{"compound": "[Sn(C₂O₄)(OH)(H₂O)]− in water", "system": "seesaw, singlet, ligand bound by 2 carboxyl O; ligand, in any protonation state: oxalate", "method": "B3LYP-D4/C-PCM with 12 explicit outer waters", "mean bond length from Sn to the ligand's carboxyl O [Å]": 2.321, "mean bond length from Sn to hydroxide [Å]": 2.117, "mean bond length from Sn to water [Å]": 2.486, "number of hydrogen bonds donated to the outer waters": 1, "number of hydrogen bonds accepted from the outer waters": 7}